Simulation summary

Cs2SrP2O7 [C2/c]
functional: the Bethe-Salpeter equation for an X-ray absorption spectrum (on r2SCAN's bands)
X-ray absorption cross section at the first maximum of the phosphorus K edge from the Bethe–Salpeter equation: 0.68 Mb